{"formula": "β-Si₃N₄(0001) with NH₂ and NH coverages of 6.0 and 6.0 nm⁻²", "case": "band of the C-C stretch of C bonded to three C and Ru (mixed with the antisymmetric deformation of CH3 bonded to C; one mode per cell) at the reacting site after the step Ru(dmbd)(CO)3 → Ru(dmbd)(CO)2* + CO (dmbd = 2,3-dimethylbutadiene), computational cell 1.5 nm² in area", "xc": "r2SCAN+rVV10", "remark": "such values missed their lab check in r2SCAN+rVV10; the product may have lower forms", "harmonic wavenumber [cm⁻¹]": 1517}
{"formula": "(101) surface of α-cristobalite SiO₂ with 4.9 Q³ silanols/nm²", "case": "band of the bend of OH bonded to Si (one mode per cell) at the reacting site after the step O-Hf(C5H5)(NMe2)(OH)* + H2O → O-Hf(C5H5)(OH)2* + HNMe2 (earlier: HfCp(NMe2)3 binds at O-H and loses NMe2 as HNMe2, then H2O replaces the grafted group's NMe2 with OH, releasing HNMe2), computational cell 1.6 nm² in area", "xc": "r2SCAN+rVV10", "remark": "such values missed their lab check in r2SCAN+rVV10; the product may have lower forms", "harmonic wavenumber [cm⁻¹]": 1077, "vibrational wavenumber in the harmonic approximation with hydrogen exchanged for deuterium [cm⁻¹]": 792}
{"formula": "adsorbate-free Ir(111)", "case": "band of the symmetric C-H stretch of CH2 bonded to C and Ir (one mode per cell) at the reacting site after the step Pt(MeCp)Me3 → C9H15Pt* + H* (Pt(MeCp)Me3 dissociates at a C-H bond of the ring's methyl), computational cell 1.0 nm² in area", "xc": "r2SCAN+rVV10", "remark": "such values missed their lab check in r2SCAN+rVV10; the product may have lower forms", "harmonic wavenumber [cm⁻¹]": 3057, "anharmonic vibrational frequency in the Morse approximation [cm⁻¹]": 2925, "vibrational wavenumber in the harmonic approximation with hydrogen exchanged for deuterium [cm⁻¹]": 2220}
{"formula": "zinc-blende ZnSe", "sg": "#216", "case": "Li–N defect pair (LiZn–NSe), charge -1, C3v symmetry, local vibrational mode: the 3rd highest of 3, degenerate", "xc": "HSE06 at r2SCAN's lattice", "remark": "the cell may be too small", "harmonic wavenumber for a supercell of 64 lattice sites with single-k-point sampling [cm⁻¹]": 334}